First-principles data

When VRuNi [P-6m2] is calculated with PBEsol, the E_form is -0.08 eV/atom.
We ran PBEsol on CaBa2O3 [C2/c] and found that its E_form is -2.62 eV/atom.
We ran r2SCAN on Ni3MnS4 [P-43m] and found that its E_form is -0.55 eV/atom.
When AuK4RbP2 [R-3m] is calculated with r2SCAN, the E_form is -0.49 eV/atom.
We ran r2SCAN on Sn2Si2CGe3 [Amm2] and found that its E_form is 0.38 eV/atom.
We ran PET-OMat-S (machine-learned potential) on InFe2B2 [Cmmm] and found that its E_form is -0.10 eV/atom.
When ScIn2Cu3O6 [C2/m] is calculated with LDA (remark: doubtful: it includes the strain energy of another functional's geometry), the E_form is -1.71 eV/atom.
When Hg3MgSeTe3 [R3m] is calculated with r2SCAN, the E_form is -0.41 eV/atom.
When In3ScO6 [R3] is calculated with HSE06 (remark: doubtful: it includes the strain energy of another functional's geometry), the E_form is -2.12 eV/atom.
We ran PBEsol on FeCa2O2F2 [I4/mmm] (remark: doubtful) and found that its E_form is -2.82 eV/atom.
We ran PBEsol on Sn2TaZrS8 [C2/m] and found that its E_form is -0.83 eV/atom.
When Cd5Se3Te2 [Imm2] is calculated with PET-OMAD-S (machine-learned potential), the E_form is -0.48 eV/atom.